First-principles data

RPBE on r2SCAN geometries run on MoSi2 (I4/mmm), dissolved In, rich limits set by the pure elements or spontaneous vacancies, ignoring other compounds (remark: the same calculation in r2SCAN missed its lab check; may not be converged with the cell's size; this route is in doubt) finished: equilibrium Ea for Si-vacancy-assisted diffusion from the ground-state site, Mo-rich = 2.00 eV, equilibrium Ea for Si-vacancy-assisted diffusion from the ground-state site, Si-rich = 2.69 eV